Computed values

LDA (VWN) gives a sheet of vulcanite CuTe (Pmmn, orthorhombic) (4 layers thick) an average DOS within approximately ±0.2 eV of the Fermi level of 0.386 states/eV per atom. PBE predicts that Hf2GeN4 (Imma, orthorhombic) has a directional harmonic mean hole mass ⟨1/m_h*⟩⁻¹ of 0.585 m_0. HSE06 predicts that the ordered InAs0.5Sb0.5(11-20) surface (P3m1, trigonal) (6.8 Å thick film) has an ionization energy of 5.37 eV. PBE gives the (11-20) surface of MnCu (R-3m) (7.7 Å film) (remark: not the ground state) a surface energy γ of 1.55 J/m². PBEsol gives a phosphorus-for-arsenic substitution in a sheet of WAsBr (in-plane biaxial strain ε = +2%, substitution fraction 1/12) an energy of substitution of -0.17 eV. optB88-vdW predicts that La3Sc (Imm2) has a theoretical band gap of 0.00 eV. HSE06@PBE predicts that a neutral oxygen vacancy defect (next to 3 Ga and 1 Zn) in ordered ZnGa1.5Al0.5O4 (R-3m, rhombohedral) (28-atom host supercell) has a theoretical largest energy gap near the Fermi level of 2.397 eV and a theoretical occupied-unoccupied gap of 2.397 eV. PBE predicts that the (110) surface of LaIr2As2 (P4/nmm) (6.5 Å film) has a WF of 3.87 eV. LDA predicts that the (010) surface of TiTaSi4 (Amm2) (3.5 Å film) has an average DOS within approximately ±0.2 eV of the Fermi level of 0.872 states/eV per atom. TPSS gives a sheet of GaScS3 (P3m1, trigonal) (1-layer-thick film) (remark: doubtful) an electron affinity (EA) of 3.78 eV. SevenNet-0 (machine-learned potential) gives ordered Cd0.8Zn0.2Se (I-4m2, tetragonal) an elastic modulus C44 of 19.07 GPa and a Poisson's ratio (Voigt–Reuss–Hill average) of 0.362. r2SCAN+D3(BJ) predicts that PtZrS2Se2 (Pm, monoclinic) has a mean spacing of neighbouring layers of 5.950 angstrom.